Calculated properties

PET-OMat-S (machine-learned potential) predicts that R-diniobium pentoxide in C2/m, #12 (-2% [001] uniaxial strain) (remark: without LO-TO splitting) has a top optical phonon of 785 cm-1. When unstrained Nb2O5 (N, C2/m) is measured, the highest zone-centre phonon is 995 cm⁻¹ (298 K).
PBEsol+D3(BJ) gives Li2BeSiTe4 in I-4, #82 (4 GPa) a volume of 23 Å³/atom.
PET-MAD-S 1.6 (machine-learned potential) predicts that Y2ScPt6Pd3 in C2/m, #12 (remark: without LO-TO splitting) has a top optical phonon of 216 cm-1.
DFT-PBEsol gives Ti3GaN2 in P63/mmc, #194 a volume of 12 Å³/atom.
DFT-r2SCAN gives Al2In2PAsSb2 in Fmm2, #42 an energy of formation of -0.3 eV/atom.
DFT-PBEsol predicts that Sc2InAl3N6 in P-3m1, #164 (under biaxial strain of +1.6% in the (0001) plane) has a lowest optical phonon at the zone centre (negative if imaginary) of 92.45 cm⁻¹, a mean lattice thermal conductivity at 300 K of 9.196 W/(m K), a lattice thermal conductivity across the c axis at 300 K of 9.757 W/(m K), a lattice thermal conductivity along the c axis at 300 K of 8.072 W/(m K) and a mean lattice thermal conductivity at 300 K with a single isotope of each element of 9.200 W/(m K).
HISS predicts that NaCrTiS4 in Cm, #8 (2.5 GPa) has a net moment of 0.4 μB/atom.
PET-OMAD-S (machine-learned potential) predicts that ordered In0.75Ga0.25N in P-43m, #215 has an energy of formation of -0.1 eV/atom.
DFT-r2SCAN predicts that Cs2CaCd2Te4 in C2/m, #12 has an energy of formation of -1.2 eV/atom.
B3LYP predicts that Na2HgO2 in I4/mmm (-0.5% uniaxial strain along [100]) has a calculated band gap of 3.4 eV.
DFT (LDA) gives MgGa2GeN4 in Pmm2, #25 a mean electron mass of 0.20 m_e.
DFT-HSE06 gives CaInO2Br in C2/m a density of 4.629 g/cm³, a mean distance to the nearest neighbour of 2.305 Å, a lattice constant a of 11.17 Å, a lattice constant b of 3.994 Å, a lattice constant c of 8.809 Å and a β of the conventional cell of 103.0 °.